Computed values

According to GGA-PBEsol, Pd3Te2Se2 in Cm has a bulk modulus K of 94 GPa.

According to PET-MAD-S 1.6+D3(BJ) (machine-learned potential), ScSbS3 in P2_1/m has a bulk modulus K of 36 GPa.

According to GGA-PBEsol, Zr3Ta2C5 in C2/m has a bulk modulus K of 279 GPa.

At the GGA-PBEsol level, CoRuHfSc in P4mm shows a bulk modulus K of 163 GPa.